non-crystalline In–Ga–Zn oxide with [In]:[Ga]:[Zn] = 1:4:1, O atom (bonded to 3 Ga and 1 Zn at 1.88 to 2.03 Å), defect-free, quenched sample 1 by LAK on r²SCAN geometries (remark: such values missed their lab check; a learned potential made the glass) => NQCC C_Q for ¹⁷O -2.51 MHz
gaseous Ru(allyl)(CO)3⁻, singlet, anion of: (allyl)tricarbonylruthenium by ωB97X-D3(BJ) => shortest central atom–ligand distance d(Ru–C) 1.887 Å, max. central atom-ligand distance d(Ru-C) 2.203 Å, smallest carbon–ruthenium–carbon angle 93 °, largest angle subtended at Ru by two C atoms 107 °, smallest C-Ru-allyl angle 109 degrees, largest C-Ru-allyl angle 119 degrees
bare monoclinic ZrO2(-111), F atom (bonded to Zr of the surface) of reacted HF (split into F (on Zr) and H (on O)), coverage 0.75 per nm² by r²SCAN on r²SCAN+rVV10 geometries (remark: other products may be lower) => Bader charge on F in the ground state -0.78 e, Bader charge on core-ionised F, counting the hole's positive charge -0.02 e, core-hole-induced increase in the adsorbate's Bader electron count (overestimates CT) 0.24
GaN (gallium(III) nitride), interstitial titanium atom, net spin 1 μB at charge +3 and 2 μB at charge +2 by HISS (remark: this method missed its lab check) => E(+3/+2) - E_VBM 2.13 eV, E_CBM - E(+3/+2) 1.93 eV
gaseous Si(iPr)F3, name: trifluoro(isopropyl)silane by binary-encounter-Bethe (BEB) theory on Hartree-Fock orbitals with an ωB97M-V threshold (remark: not checked against measurements) => electron collisional ionisation rate coefficient in a Maxwellian plasma with kT_e = 2 eV 8.2e-17 m³/s, electron collisional ionisation rate coefficient in a Maxwellian plasma with kT_e = 3 eV 9.7e-16 m³/s, electron collisional ionisation rate coefficient in a Maxwellian plasma with kT_e = 5 eV 8.8e-15 m³/s, electron collisional ionisation rate coefficient in a Maxwellian plasma with kT_e = 10 eV 6.1e-14 m³/s
reaction HCOOH* → HCO* + OH* on Ru(10-15) precovered with 0.6 cymene per nm², 1.69 nm² cell, cymene: p-cymene by rev-vdW-DF2 (remark: the search may have missed a lower arrangement of the layer) => carbon-oxygen distance in the activated complex (bond being broken) 1.93 Å, ν‡ (magnitude of the imaginary frequency, fixed slab) 263 cm^-1, net atomic Bader charges summed over the adsorbate in the transition state -0.69 e, E_ZPE(TS) − E_ZPE(IS) -0.07 eV
V_O near the a-HfO2/1L-MoS2 interface, 4.2 Å into the amorphous HfO2 from interface 1, at a site bonded to 3 Hf by r²SCAN+rVV10 (remark: one site in one model; one charge is only metastable; a lower structure may be missing; the same calculation in HSE06 missed its lab check) => Et − EV (+2/+1, ML MoS2) 2.32 eV, Et − EV (+2/0, ML MoS2) 2.33 eV
MgO (magnesia), interstitial hydrogen atom, charge +1, no free-carrier scattering, 1e20 defects/cm³ by PBEsol (partly with r²SCAN force constants) + T-matrix and Boltzmann transport (remark: the same calculation in r2SCAN missed its lab check on dopants that give free carriers; the defect's scattering is probably a little low) => κ_lat at 300 K with boundary scattering (L = 20 nm) 17.2 W/(m K), κ_lat at 300 K with boundary scattering (L = 100 nm) 26.5 W/(m K), κ_lat at 300 K with boundary scattering (L = 1000 nm) 34.7 W/(m K)
an As dangling bond (backed by two Ga and one As) with added H near the interface of Al2O3 on As-terminated GaAs(001), 1.2 Å into the GaAs from interface 2, the lower As-terminated (001) face of GaAs against Al2O3 by HSE06 hybrid DFT (remark: one site in one model; a lower structure may be missing; not checked against measurements) => energy released on binding a free H atom when EF lies at the top of the GaAs valence band 2.41 eV, H binding energy relative to the gas-phase atom (positive when bound, EF midway between the VBM and CBM of GaAs) 1.79 eV, BE w.r.t. free H atom (positive = bound, EF at GaAs CB edge) 1.16 eV
gaseous CH3CHFCH3, name: 2-fluoropropane by ωB97X-D3(BJ) => zero-point vibrational energy (ZPVE) 2.626 eV
the reaction Al(hfac)(CH3)2* → Al(CH3)2* + hfac* on Rh(111), hfac: hexafluoroacetylacetonate by harmonic transition-state theory on rev-vdW-DF2 (remark: this method missed its lab check on barriers; DFT didn't follow the whole path) => 300 °C reverse rate constant per site at unit coverages, log10(k/s⁻¹) 11.3, log10 of the reaction probability per gas-surface collision at 300 °C 0.0
clean Cu(110), inhibitor layer of aniline (bound by aniline → C6H6N* + ½ H2), 1.08 nm² cell by rev-vdW-DF2//r²SCAN+rVV10 (remark: r2SCAN+rVV10 missed its lab check on layers' densities and losses) => differential adsorption reaction energy per molecule, 0 → 0.9 molecules/nm² (negative = exothermic) -0.94 eV, differential adsorption reaction energy per molecule, 0.9 → 1.9 molecules/nm² (negative = exothermic) -0.66 eV, differential adsorption reaction energy per molecule, 1.9 → 2.8 molecules/nm² (negative = exothermic) -0.93 eV, differential adsorption reaction energy per molecule, 2.8 → 3.7 molecules/nm² (negative = exothermic) -0.91 eV, differential adsorption reaction energy per molecule, 3.7 → 4.6 molecules/nm² (negative = exothermic) 0.04 eV
monoclinic gallia, tellurium at the oxygen position, charge 0, on the O site with 3 Ga at 1.84 to 1.94 Å, atom: Ga with 3 O at 1.82 to 1.85 Å and 1 Te at 2.43 Å, 2.4 Å from the defect by PBEsol ΔSCF on r²SCAN geometries (remark: such values missed their lab check, which had only other elements) => Ga 2p core-level shift relative to the same site in the perfect crystal 0.13 eV, Ga 2p XPS chemical shift vs. the mean of all gallium sites in the defect-free crystal 0.19 eV
low-density a-InGaZnO4 model with ρ = 5.53 g·cm⁻³, In atom (bonded to 6 O; to 5 O without the defect; 2.79 Å from the defect) at interstitial H (charge -1; as a hydroxyl; nearest metals Zn at 2.4 Å, Ga at 2.5 Å, In at 2.5 Å, In at 2.8 Å and Ga at 3.2 Å) by r2SCAN meta-GGA (remark: not checked against measurements; a learned potential made the glass; metals trap two of the electrons, and in HSE06 such forms are almost never as stable as charge +1; includes a lasting rearrangement of the glass; without the cell's charged background, about 0.2 eV higher per unit of positive charge; with the core hole its sign may differ) => initial-state In 1s binding energy relative to the average for indium in the defect-free film -0.20 eV, ΔEB(In 1s, initial state) with respect to the same site in the defect-free cell 0.04 eV
elementary step MoO2I2* + H* → MoO2I* + HI* on Mo(110) by rev-vdW-DF2 (remark: this method puts whole depositions too far uphill; a bond is so stretched that an adsorbate may be little more than its pieces) => energy of reaction with all species adsorbed separately 2.09 eV
SiMeCl3 adsorbed on bare RuAl(110), coverage 1.00 per nm², reacted: split into SiCH3 (on Al and Ru) and 3 × Cl (on Al and Ru), 3 Si-Cl bonds opened by vdW-DF2 (remark: the same calculation in r2SCAN+rVV10 missed its lab check; other products may be lower) => adsorption energy of the reacted state relative to the gas-phase molecule (negative if exothermic) -1.95 eV